When intermetallic PdFe [P-3m1] is calculated with TPSS, the density of states within about 0.2 eV of the Fermi energy is 0.911 states/eV per atom, the mean magnitude of the group velocity on the Fermi surface is 3.272 10⁵ m/s, the spin polarisation near the Fermi level is -66.28 % and the maximum local spin moment is 2.830 μ_B. As measured, PdFe (CuAu type, P4/mmm) has an ordered moment of 2.9 μB (for Fe, ordered state). When intermetallic RuCo6Ni [Pm] (-0.75% uniaxial deformation along [001]) is calculated with PBEsol, the density of states within about 0.2 eV of the Fermi energy is 1.368 states/eV per atom, the spin polarisation near the Fermi level is -35.39 %, the maximum local spin moment is 1.653 μ_B, the ΔE vs. the undeformed cell is 0.808 meV per atom and the uniaxial stress (+ tensile, − compressive) is -2.836 GPa. When BiAs3Se2Te4 [Imm2] (constrained to the BiP3Se2Te4 lattice) is calculated with PBEsol, the density of states within about 0.2 eV of the Fermi energy is 0.498 states/eV per atom. We ran RPBE on barium calcium gold silicide (BaCaAu2Si2) [Pmm2] and found that its density of states within about 0.2 eV of the Fermi energy is 0.591 states/eV per atom. We ran revPBE on iron gold boride (FeAuB8) [C2/m] (constrained to the FeCuB8 lattice) and found that its density of states within about 0.2 eV of the Fermi energy is 0.177 states/eV per atom. When ordered Mg0.5Zn0.5Te [R-3m] is calculated with rSCAN (remark: doubtful), the density of states within about 0.2 eV of the Fermi energy is 0.178 states/eV per atom. We ran PBE on barium calcium iridium oxide (BaCaIr2O6) [P4/mmm] (P = 3 GPa) and found that its density of states within about 0.2 eV of the Fermi energy is 0.545 states/eV per atom. When yttrium copper cobalt phosphide (YCuCoP2) [I-4m2] (-4.5% uniaxial deformation along [001]) is calculated with rSCAN, the density of states within about 0.2 eV of the Fermi energy is 0.340 states/eV per atom. We ran PBEsol on intermetallic MnPdNi6 [P4/mmm] and found that its density of states within about 0.2 eV of the Fermi energy is 1.476 states/eV per atom, its spin polarisation near the Fermi level is -29.14 % and its maximum local spin moment is 3.031 μ_B. When Nb6CN2 [P-3m1] (-3% biaxial strain in the (0001) plane) is calculated with AM05 (remark: doubtful: the average over energy may be far from the value at the Fermi level itself, and can even change the other way), the density of states within about 0.2 eV of the Fermi energy is 0.466 states/eV per atom. We ran PBEsol on intermetallic RuTaAg2 [Imm2] (P = 3 GPa) and found that its density of states within about 0.2 eV of the Fermi energy is 0.526 states/eV per atom and its mean magnitude of the group velocity on the Fermi surface is 3.933 10⁵ m/s. We ran PBE+SOC on rock-salt HfC [Fm-3m] and found that its density of states within about 0.2 eV of the Fermi energy is 0.139 states/eV per atom. We ran PBE on potassium strontium iron arsenide (KSrFe4As4) [C2/m] and found that its density of states within about 0.2 eV of the Fermi energy is 0.802 states/eV per atom. We ran PBE on platinum titanium silicide (Pt6TiSi2) [P-6] ((0001) in-plane biaxial strain of -3%) and found that its density of states within about 0.2 eV of the Fermi energy is 0.233 states/eV per atom, its ΔE vs. the undeformed cell is 15.32 meV per atom and its mean in-plane stress σ∥ (positive = tensile) is -5.512 GPa. When ordered W0.5Mo0.5 [R-3m] (P = 6 GPa) is calculated with TPSS, the density of states within about 0.2 eV of the Fermi energy is 0.745 states/eV per atom and the mean magnitude of the group velocity on the Fermi surface is 6.959 10⁵ m/s. When intermetallic LaPd5 [P6/mmm] (+3% equibiaxial strain in (0001), other strain components zero) is calculated with PBE, the density of states within about 0.2 eV of the Fermi energy is 0.911 states/eV per atom, the ΔE vs. the undeformed cell is 27.41 meV per atom and the mean in-plane stress σ∥ (positive = tensile) is 7.129 GPa.